TiHf5NbC7 [Cm], neutral Hf vacancy (site 5 of 5), 42-atom cell; r2SCAN+D3(BJ); DOS within ~0.4 eV of E_F 0.323 states/eV per atom
tetragonal YSc2InN [P4/mmm], neutral indium vacancy defect (VIn), 30-atom cell; r2SCAN; DOS within ~0.4 eV of E_F 0.633 states/eV per atom
tetragonal Ru2GeSn [P4/mmm], neutral ruthenium vacancy defect (VRu), 32-atom cell; TM; DOS within ~0.4 eV of E_F 0.346 states/eV per atom
rhombohedral ZrTi3C3N [R3m], neutral titanium vacancy defect (VTi) (site 3 of 3), 32-atom cell; PBEsol; DOS within ~0.4 eV of E_F 0.222 states/eV per atom
tetragonal NiAgCu2 [I4/mmm]; r2SCAN; DOS within ~0.4 eV of E_F 0.594 states/eV per atom
SnSi5C2Ge4 [P1], neutral C vacancy (next to 3 Si and 1 Sn), 24-atom cell; HSE06; DOS within ~0.4 eV of E_F 0.145 states/eV per atom
hexagonal HfNb6AlC4 [P-6m2], neutral hafnium on the niobium site (HfNb) (site 2 of 3), 48-atom cell; r2SCAN+rVV10; DOS within ~0.4 eV of E_F 0.420 states/eV per atom
hexagonal CaPt3B [P-6m2], neutral calcium on the platinum site (CaPt), 30-atom cell; PBEsol; DOS within ~0.4 eV of E_F 0.315 states/eV per atom